DFT results

Crystal  Space group  System  Theory  Remark  Result
SnSb2Se2Te2  #8  -  optB88-vdW  -  volume 32 Å³ per atom
GaInSb2  P3m1  neutral Sb-on-In antisite, 36-atom cell, from the pure elements  DFT (PBE)  doubtful  formation energy 1.1 eV
Hf3TiC4  R-3m  P substituting for C (next to 3 Hf and 3 Ti), 1 in 16  DFT (PBEsol)  doubtful: it includes the strain energy of another functional's geometry  substitution energy 0.2 eV
Cu2ZrP2  #164  (0001)-oriented surface, 18.3 Å thick film  DFT (PBEsol)  -  work function 4.6 eV
Ca4AsSbO  #107  (100)-oriented surface, 11.4 Å thick film  hybrid DFT (HSE06)  doubtful: the step to a band edge, which was taken from another method's bands, may not hold here  calculated band gap 0.0 eV
AgPt3Au2  #5  -  optB88-vdW  -  density of states within about 0.4 eV of the Fermi level 0.783 states/eV per atom
NbMoSe3Te  #156  neutral Mo vacancy defect (Vac_Mo), 24-atom supercell  r2SCAN+D3(BJ)  -  mean outward shift of the defect site's first shell of neighbours 0.040 Å; largest shift of a host atom 0.094 Å
In2AlAs2Sb  Imm2  (010) surface, 8.6 Å film  DFT (PBEsol)  -  electron affinity 4.0 eV
NbWSe3Te  #156  -  PBE+D3(BJ)  doubtful  density of states within about 0.4 eV of the Fermi level 0.482 states/eV per atom
BeZn2S2Se  #156  (11-20)-oriented surface, 5.6 Å thick film  PW91  -  ionization energy 6.0 eV
TaSiC2  P63mc  neutral Ta vacancy, 32-atom cell, from the pure elements  DFT-LDA  doubtful: it includes the strain energy of another functional's geometry  formation energy 4.2 eV
TiMoGe2Si2  #22  (110)-oriented surface, 4.2 Å thick film  DFT (PBE)  -  surface energy 1.2 J/m²
GeBi2Sb2Te7  #156  neutral Bi vacancy defect (Vac_Bi) (site 1 of 2), 48-atom supercell  r2SCAN+rVV10  doubtful  net spin moment of the cell 1.081 μB
In9Al2GaN12  #157  -  BLYP  -  energy of mixing from In3AlN4 and In3GaN4 in the P3m1 structure -2.057 meV/atom
CoFe  Cmmm  (010) surface, 6.0 Å film  DFT (PBEsol)  -  magnetic moment 2.2 μB per atom
vanadium diselenide  -  atomically thin sheet, at an in-plane biaxial strain of +1.5%  DFT (PBEsol)  not the ground state  work function 5.1 eV
platinum(IV) oxide  #186  atomically thin sheet, 4-layer-thick film  PBE+D3(BJ)  -  mean distance to the nearest neighbour 2.045 Å; height between the outermost atoms 14.68 Å; mean spacing of the layers 4.262 Å
monoclinic silver(I) carbonate  -  (001)-oriented surface, 15.0 Å thick film  DFT (PBE)  -  mean distance to the nearest neighbour 1.589 Å; distance between the film's outermost nuclei 13.86 Å; shortest distance between two atoms 1.287 Å
Hf2MnCo  P4/mmm  -  DFT (PBE)  -  density of states within about 0.2 eV of the Fermi level 0.575 states/eV per atom; mean Fermi velocity 2.766 10⁵ m/s
ordered AlP0.75As0.25  #160  -  DFT (PBE)  -  electron effective mass 0.33 electron masses
ZnTlGaO4  R3m  F substituting for O (next to 1 Ga), 1 in 16  DFT (PBE)  -  lattice constant a 3.447 Å; lattice constant c 26.59 Å; mean distance from the doped site to its nearest neighbour 2.042 Å; change in volume per atom 1.872 %
δ-hafnium mononitride  -  -  DFT (PBEsol)  -  density of states within about 0.2 eV of the Fermi level 0.314 states/eV per atom; mean Fermi velocity 10.62 10⁵ m/s
ordered In0.4Ga0.4Al0.2P  #44  -  DFT (PBEsol)  -  hole mass (harmonic mean over directions) 0.207 m_e
ZrTiCoSi2  #119  -  DFT (PBE)  -  density of states within about 0.4 eV of the Fermi level 0.783 states/eV per atom; spin polarisation near the Fermi level 26.96 %; largest spin moment on one atom 0.764 μB